- TiTlAlAs2 (space group #115): PBE energy of formation -0.24 eV/atom
- Ta2O5 (space group I4/mmm): LDA (remark: doubtful: it includes the strain energy of another functional's geometry) energy of formation -2.95 eV/atom; vs observed: Ta2O5 (phase not stated): formation enthalpy -486 kcal/mol, or -3.011 eV/atom (298 K)
- Mg2ZnO3 (space group #164): PBE energy of formation -2.25 eV/atom
- TiN (space group P63/mmc): r²SCAN (remark: doubtful: it includes the strain energy of another functional's geometry) energy of formation -1.67 eV/atom; vs observed: TiN (NaCl type, Fm-3m): formation enthalpy -336 kJ/mol (298 K)
- Hf3VO8 (space group Pmmm): r²SCAN (remark: doubtful: it includes the strain energy of another functional's geometry) energy of formation -3.43 eV/atom
- Na2LiAsO4 (space group #187): PBEsol (remark: doubtful: it includes the strain energy of another functional's geometry) energy of formation -1.28 eV/atom
- ZrWC (space group #156): r²SCAN (remark: doubtful: it includes the strain energy of another functional's geometry) energy of formation -0.40 eV/atom
- Sr2ZrHfO6 (space group #38): PBEsol energy of formation -3.42 eV/atom